Computed values

Crystal & Symmetry & Case & Method & Remark & Formation enthalpy [eV] \\
\hline
MoNi$_3$ & Pm$\bar{3}$n & neutral Mo-on-Ni antisite ($\mathrm{Mo_{Ni}}$), nickel-rich, 32 atoms/cell & rev-vdW-DF2 & doubtful: it includes the strain energy of another functional's geometry & 1.84 \\
PtSiSb & Pbca & neutral Pt-on-Sb antisite ($\mathrm{Pt_{Sb}}$), 24-atom cell, chemical potentials of the pure elements & DFT-HSE06 & doubtful: it includes the strain energy of another functional's geometry & 1.70 \\
Ga4Al3AsSb6 & P1 & neutral Ga vacancy (site 3 of 4), 42-atom cell, from the pure elements & AM05 & doubtful: it includes the strain energy of another functional's geometry & 2.27 \\
TaMo$_2$Se$_2$Te$_4$ & P3m1 & neutral Mo-on-Ta antisite ($\mathrm{Mo_{Ta}}$), 36-atom cell, chemical potentials of the pure elements & PET-MAD-S 1.6 (machine-learned potential) & doubtful: it includes the strain energy of another functional's geometry & 0.60 \\
CoPtNi$_2$Al$_4$ & I4/mmm & neutral Pt-on-Ni antisite ($\mathrm{Pt_{Ni}}$), 32-atom cell, chemical potentials of the pure elements & PET-OMat-S (machine-learned potential) & - & -0.66 \\
CaPd$_2$GeSi & P4/nmm & neutral Pd vacancy ($\mathrm{V_{Pd}}$) (5-fold site), 30-atom cell, chemical potentials of the pure elements & DFT-HSE06 & doubtful: it includes the strain energy of another functional's geometry & 1.87 \\
WMo$_{14}$Al & P4/mmm & neutral Mo vacancy ($\mathrm{V_{Mo}}$) (site 1 of 5), 32-atom cell, chemical potentials of the pure elements & vdW-DF-C09 & doubtful: it includes the strain energy of another functional's geometry & 4.34 \\
Pb$_2$SSe & Cm & neutral S vacancy ($\mathrm{V_{S}}$) (site 2 of 3), 36-atom cell, chemical potentials of the pure elements & DFT (LDA) & doubtful: it includes the strain energy of another functional's geometry & 2.49 \\
Y2CoNi3Ga4 & P-4m2 & neutral Ga vacancy (site 1 of 3), 30-atom cell, from the pure elements & DFT-HSE06 & doubtful: it includes the strain energy of another functional's geometry & 1.85 \\
In$_8$P$_6$AsSb & Pm & neutral In self-interstitial ($\mathrm{In_{i}}$), 32-atom cell, chemical potentials of the pure elements & PET-OMat-S (machine-learned potential) & - & 2.37 \\
YbPd & Pm-3m & neutral Yb vacancy, 32-atom cell, Pd-rich & DFT-PBEsol & - & 1.37 \\
Y$_3$ScIn$_4$ & P4/mmm & neutral In vacancy ($\mathrm{V_{In}}$) (8-fold site), 32-atom cell, chemical potentials of the pure elements & DFT-r2SCAN & - & 1.39 \\